Calculated properties

cubic Cu$_{8}$FeBe$_{7}$ in No. 227 (dopants far apart) was studied in HISS (remark: doubtful: it includes the strain energy of another functional's geometry), where its interaction energy of the pair (negative for attraction) equals 0.180 eV.
hexagonal In$_{7}$CdSe$_{8}$ in No. 187 (small pair separation) was studied in HSE06+D3(BJ) (remark: doubtful: it includes the strain energy of another functional's geometry), where its interaction energy of the pair (negative for attraction) equals -0.910 eV.
monoclinic Zn$_{2}$Sn$_{4}$Cd$_{2}$O$_{7}$N in No. 8 (intermediate pair) was studied in LDA (remark: doubtful: it includes the strain energy of another functional's geometry), where its interaction energy of the pair (negative for attraction) equals -0.684 eV.
Sc4B7C in Cmmm (close pair) was studied in PBEsol (remark: doubtful), where its interaction energy of the pair (negative for attraction) equals 0.625 eV.
triclinic Ca$_{2}$Na$_{4}$Ge$_{2}$ICl$_{11}$ in No. 1 (dopants far apart) was studied in LDA (remark: doubtful: it includes the strain energy of another functional's geometry), where its interaction energy of the pair (negative for attraction) equals 0.168 eV.
Within HSE06+D3(BJ), monoclinic In$_{3}$Si$_{3}$PTe$_{8}$ in No. 12 (dopants far apart) (remark: doubtful: it includes the strain energy of another functional's geometry) is found to have an interaction energy of the pair (negative for attraction) of -0.164 eV.
monoclinic AgMg$_{7}$Si$_{4}$ in No. 8 (intermediate pair) was studied in r2SCAN+rVV10 (remark: doubtful: it includes the strain energy of another functional's geometry), where its interaction energy of the pair (negative for attraction) equals 0.577 eV.
orthorhombic RuFe$_{4}$Si$_{7}$ in No. 38 (dopants far apart) was studied in HSE06 (remark: doubtful: it includes the strain energy of another functional's geometry), where its interaction energy of the pair (negative for attraction) equals 1.210 eV.
monoclinic Al$_{10}$Ga$_{2}$SiAs$_{5}$Sb$_{6}$ in No. 8 (dopants far apart) was studied in PET-OMat-S (machine-learned potential) (remark: doubtful: the cells may differ in a second way, such as a distortion that only some of them made, so their differences needn't come from the stated change), where its interaction energy of the pair (negative for attraction) equals 0.217 eV.
monoclinic In$_{11}$CdSc$_{2}$Y$_{2}$ in No. 8 (small pair separation) was studied in HISS (remark: doubtful: it includes the strain energy of another functional's geometry), where its interaction energy of the pair (negative for attraction) equals -0.121 eV.
orthorhombic Ni$_{11}$AsSi$_{4}$ in No. 38 (small pair separation) was studied in HSE06 (remark: doubtful: it includes the strain energy of another functional's geometry), where its interaction energy of the pair (negative for attraction) equals 0.517 eV.
Within LDA, Pb6SnPTe6 in P1 (close pair) (remark: doubtful: it includes the strain energy of another functional's geometry) is found to have an interaction energy of the pair (negative for attraction) of 0.400 eV.
Within HISS, monoclinic TaSc$_{10}$Ge$_{5}$ in No. 12 (small pair separation) (remark: doubtful: it includes the strain energy of another functional's geometry) is found to have an interaction energy of the pair (negative for attraction) of -0.489 eV.
Cd4GaP7 in P1 (far pair) was studied in r2SCAN-L (remark: doubtful: it includes the strain energy of another functional's geometry), where its interaction energy of the pair (negative for attraction) equals -0.280 eV.
Ca3Ta3WN7Cl in R3m (far pair) was studied in HSE06 (remark: doubtful: it includes the strain energy of another functional's geometry), where its interaction energy of the pair (negative for attraction) equals -0.226 eV.
triclinic Al$_{7}$Ru$_{4}$Sb in No. 2 (dopants far apart) was studied in PBEsol (remark: doubtful: the cells may differ in a second way, such as a distortion that only some of them made, so their differences needn't come from the stated change), where its interaction energy of the pair (negative for attraction) equals -0.693 eV.
Au2Ag2GaSn7 in Cm (close pair) was studied in PBEsol (remark: doubtful), where its interaction energy of the pair (negative for attraction) equals -0.042 eV.
La6Pd12PtZn4 in Amm2 (close pair) was studied in HISS (remark: doubtful: it includes the strain energy of another functional's geometry), where its interaction energy of the pair (negative for attraction) equals 0.546 eV.
Within LDA, YFe4P10Se2 in Imm2 (close pair) (remark: doubtful: it includes the strain energy of another functional's geometry) is found to have an interaction energy of the pair (negative for attraction) of 0.922 eV.
Within r2SCAN+SOC, monoclinic Ga$_{19}$Al$_{2}$Ir$_{6}$Sc$_{3}$ in No. 5 (small pair separation) (remark: doubtful: it includes the strain energy of another functional's geometry) is found to have an interaction energy of the pair (negative for attraction) of -0.303 eV.
monoclinic CoLi$_{17}$O$_{18}$ in No. 8 (small pair separation) was studied in PBEsol (remark: doubtful: two programs disagree under PBEsol), where its interaction energy of the pair (negative for attraction) equals -3.656 eV.
Within r2SCAN+SOC, monoclinic W$_{5}$MoTa$_{12}$ in No. 8 (intermediate pair) (remark: doubtful: it includes the strain energy of another functional's geometry) is found to have an interaction energy of the pair (negative for attraction) of -0.004 eV.
triclinic PtNi$_{8}$Si$_{3}$ in No. 1 (dopants far apart) was studied in PBEsol (remark: doubtful: the cells may differ in a second way, such as a distortion that only some of them made, so their differences needn't come from the stated change), where its interaction energy of the pair (negative for attraction) equals -0.210 eV.
Lu2V2SeO7 in P1 (far pair) was studied in r2SCAN (remark: doubtful), where its interaction energy of the pair (negative for attraction) equals -0.653 eV.
Within TM, trigonal Ga$_{4}$BiTa$_{7}$C$_{4}$ in No. 164 (dopants far apart) (remark: doubtful: it includes the strain energy of another functional's geometry) is found to have an interaction energy of the pair (negative for attraction) of -0.196 eV.
Within HSE12s, Ta4PdIr11 in P4/mmm (middle pair) (remark: doubtful: it includes the strain energy of another functional's geometry) is found to have an interaction energy of the pair (negative for attraction) of 0.096 eV.
Within PBEsol, W2Mo2Si6GeC9 in R3m (middle pair) (remark: doubtful: the reference from which the result counts may be unsound) is found to have an interaction energy of the pair (negative for attraction) of -2.425 eV.
Within HISS, K3Na3Pt3SbTe5 in Cm (middle pair) (remark: doubtful: it includes the strain energy of another functional's geometry) is found to have an interaction energy of the pair (negative for attraction) of 0.005 eV.
monoclinic V$_{2}$Ta$_{16}$N$_{9}$ in No. 12 (small pair separation) was studied in PET-OMAD-S (machine-learned potential), where its interaction energy of the pair (negative for attraction) equals -0.010 eV.
Within r2SCAN+SOC, monoclinic MgIn$_{8}$Se$_{7}$ in No. 8 (intermediate pair) (remark: doubtful: it includes the strain energy of another functional's geometry) is found to have an interaction energy of the pair (negative for attraction) of -0.559 eV.
Within PET-MAD-S 1.6 (machine-learned potential), monoclinic HgIn$_{9}$Ti$_{4}$ in No. 6 (intermediate pair) is found to have an interaction energy of the pair (negative for attraction) of 0.049 eV.
TlPb5Sn2S4Se4 in P1 (close pair) was studied in vdW-DF-cx (remark: doubtful: it includes the strain energy of another functional's geometry), where its interaction energy of the pair (negative for attraction) equals 0.119 eV.